amorphous SiO2 with 4.1 OH per nm², band of the bend of OH bonded to Hf (mixed with the torsion of OH bonded to Si; one mode per cell) at the reacting site before the step O-H* + O-Hf(OH)3* → (O)2Hf(OH)2* + H2O (earlier: HfCl4 binds at O-H and loses Cl as HCl, then H2O replaces the grafted group's Cl with OH, releasing HCl (three times)), 1.5 nm² cell | r2SCAN+rVV10 (remark: such values missed their lab check in r2SCAN+rVV10; one small patch, and a learned potential made the glass; less sure, as it couples to atoms that were held) | ν̃_harm 644 cm-1 | harmonic wavenumber after deuteration (H → D) 481 cm-1
otherwise hydrogen-covered silicon (110) face, band of the Ge-Si stretch of SiH3 bonded to Ge (one mode per cell) at the reacting site after the step SiH4(g) → SiH3* + H* (at two bonded surface atoms (bare Ge and bare Ge)), 1.3 nm² per periodic cell | PBEsol (remark: the product may have lower forms) | ν̃_harm 333 cm-1